DFT results

[r2SCAN+rVV10 on r2SCAN geometries] hexagonal GaN (P63mc), decohesion at a (10-10) layer of yttrium atoms substituting for gallium, wurtzite-type, 1 Y per 4 planar primitive cells (1.51 at./nm²), electrically neutral cell, fracture through the 1.84 Å gap between atomic planes, Ga and N in the outermost layer of each face (remark: not checked against measurements): change in work of separation per Y solute atom vs. the undoped crystal, without surface relaxation = -0.98 eV, peak cohesive stress in unrelaxed cleavage, approximated by the stress at r2SCAN's peak-stress opening = 36.1 GPa, relative change in maximum cleavage stress with respect to the pristine crystal, estimated at the separation where the r²SCAN traction peaks = -6.5 %